Calculated properties

(001) InGaS3 surface (space group C2/m, monoclinic), film 21.0 angstroms in thickness | r²SCAN | electron affinity 5.69 eV
(110) beta-GaN surface, film 9.5 angstroms in thickness | PBE0@PBE | computed smallest direct gap 3.526 eV [experiment: bulk GaN (zincblende, F-43m): band gap 3.3 eV (0 K, direct)]